DFT results

formula	symmetry	system	theory	remark	result
InF3 in its bulk form	R-3c	etch reaction InF3(s) + 2 CF3COOH(g) → InF(CF3COO)2(g) + 2 HF(g)	r²SCAN+rVV10	-	overall ΔE per removed atom 2.68 eV
HfZrO4	#7	lanthanum-lanthanum pair (La_Hf–La_Zr), polar orthorhombic phase, Hf and Zr in alternate (001) planes, charge -1, spin 1/2, about C1 symmetry, nucleus: Zr with 7 O at 2.03 to 2.26 Å, 2.26 Å from the atom with the most spin	PBEsol on HSE06 geometries	this charge is never the stable one; the defect's images may have set the spin's place	quadrupolar coupling constant of ⁹¹Zr -32.2 MHz; ∫(ρ↑ − ρ↓) dV over the atom's Voronoi cell -0.004 electrons
Sc in place of one Ni atom 4.4 Å below the Ni-terminated δ-Ni2Si(100) surface	-	axes b < a < c	rev-vdW-DF2	-	vertical position of Sc above the clean surface's outermost atoms -4.17 Å; Sc displacement from the ideal lattice site 0.23 Å; r(Sc–nearest Ni) 2.58 Å; r(Sc–nearest Si) 2.62 Å; Bader charge of the scandium atom 1.36 e; maximum host-atom displacement 0.44 Å
the reaction AlH3(N(CH3)3)* → AlH2(N(CH3)3)* + H* on Al-terminated θ-CuAl2(001) precovered with 1.1 iPr-amd per nm²	-	1.83 nm² cell, iPr-amd: N,N'-diisopropylacetamidinate	r²SCAN+rVV10//rev-vdW-DF2	the same calculation in rev-vdW-DF2 missed its lab check on clean surfaces' barriers; the saddle is mainly another motion than the bond's breaking	forward activation barrier from the adsorbed reactant 0.65 eV; TS energy vs. gas-phase reactant -0.99 eV
α-quartz SiO2(10-10) with 7.6 vicinal silanols per nm²	-	etch step (*O)3Si(OH) + HF(g) + NH3(g) → (*O)3SiF + H2O(g) + NH3(g) (HF replacing OH, with NH3 as the proton's relay), 1.31 nm² cell	rev-vdW-DF2//r²SCAN+rVV10	not checked against measurements	E_rxn (non-interacting products minus non-interacting reactants) 0.08 eV; ΔE_rxn from isolated reactants to adsorbed products (before desorption) -1.14 eV; energy change on desorption of both gaseous product molecules 1.22 eV
amorphous Ga-Zn mixed oxide with a molar Ga-to-Zn ratio of 1:1	-	O atom (bonded to 2 Ga and 1 Zn; 3.50 Å from the defect) at an O vacancy with one H 2.2 Å away (charge -1; as H on metal; the missing O was bonded to 1 Ga and 3 Zn; the metals nearest to the vacant site are Zn at 1.5 Å, Zn at 1.9 Å, Zn at 2.1 Å, Ga at 2.3 Å and Ga at 3.4 Å)	r2SCAN meta-GGA	not checked against measurements; a learned potential made the glass; the structure isn't a minimum in HSE06; metals trap two of the electrons; without the cell's charged background, about 0.2 eV higher per unit of positive charge; with the core hole its sign may differ	O 1s XPS binding energy shift (initial-state approximation) referenced to the mean of all O sites in the defect-free film -0.03 eV; initial-state O 1s core-level binding energy shift relative to the same atom in the defect-free structure 0.07 eV
amorphous In-Ga-Zn oxide (In:Ga:Zn = 3:1:1)	-	O atom (bonded to 3 In and 1 Zn; 2.91 Å from the defect) at interstitial H (charge -1; as a hydroxyl; nearest metals In at 2.7 Å, In at 2.7 Å, In at 2.7 Å, In at 2.8 Å and Ga at 3.1 Å)	HSE06 on r²SCAN geometries	such values missed their lab check; a learned potential made the glass; metals trap two of the electrons, and in HSE06 such forms are almost never as stable as charge +1; includes a lasting rearrangement of the glass	nuclear quadrupole coupling constant C_Q of ¹⁷O 3.67 MHz
(100) AgCl surface	-	reaction Ag* + THF(g) → Ag(THF)* at a top Ag atom (originally bonded to 4 Cl), lateral cell area of 1.81 nm²	HSE06-D3(BJ)//r²SCAN+rVV10	not checked against measurements; the whole slab distorted, so it may not be the real surface	reaction energy for uptake of the ligand -0.62 eV
amorphous InGaZnO4 of low density (4.75 g/cm³)	-	O atom (neighbours Ga at 1.86 Å (which has 4 O), In at 2.11 Å (5 O), In at 2.11 Å (5 O); 2.7 Å from the defect) at an O vacancy holding two H (charge 0; as two H on metals; the missing O was bonded to 2 In, 1 Ga and 1 Zn; nearest metals In at 2.0 Å, Ga at 2.3 Å, Zn at 2.6 Å, In at 2.6 Å and Zn at 3.5 Å)	HSE06 ΔSCF on r²SCAN geometries	not checked against measurements; a learned potential made the glass; includes a lasting rearrangement of the glass	O 1s core-level binding energy shift relative to the O average in the defect-free film 0.18 eV
monoclinic HfO2	#14	carbon-lanthanum pair (C_O–La_Hf), O site with 4 Hf ligands, mean bond length 2.20 Å, net spin moment 0 μB when the charge is -1 and 1 μB when it is -2, metastable geometry at charge -2	r2SCAN meta-GGA	this method missed its lab check	(2-/-) CTL above the VBM 3.00 eV; (2-/-) CTL below the CBM 1.58 eV
vacant O site near the boundary between non-crystalline Al2O3 and non-crystalline SiO2	-	0.9 Å into the amorphous SiO2 from interface 1, total charge 0, reaction: Si-Si + a free H atom → Si• + H-Si, or a bridge of H	r2SCAN meta-GGA	one path at one site in one model; the start is hardly a minimum; the reactants have a lower arrangement; not checked against measurements	forward activation energy 0.00 eV; energy of reaction (final minus initial state) -0.39 eV
the gas-phase abstraction IrCl(CO)3 + SiCl3 → Ir(CO)3 + SiCl4	-	-	transition-state theory with Eckart tunneling on PBE0-D3(BJ)//ωB97X-D3(BJ)	not checked against measurements; overstated, as the saddle lies below the reactants; strong spin-orbit coupling is left out	common logarithm of the high-pressure limiting rate coefficient in cm³ molecule⁻¹ s⁻¹ at 100 °C -9.7; common logarithm of the high-pressure limiting rate coefficient in cm³ molecule⁻¹ s⁻¹ at 200 °C -10.1; common logarithm of the high-pressure limiting rate coefficient in cm³ molecule⁻¹ s⁻¹ at 300 °C -11.0; common logarithm of the high-pressure limiting rate coefficient in cm³ molecule⁻¹ s⁻¹ at 400 °C -11.7